DFT results

Q: What does HISS give for Al3Fe5 (space group Cmmm, No. 65)?
A: The net magnetization is 1.55 Bohr magnetons per atom.

Q: What does WC give for MgRhZr2 (space group P4mm, No. 99) (remark: doubtful: it includes the strain energy of another functional's geometry)?
A: The ΔE_f is -0.40 eV atom⁻¹.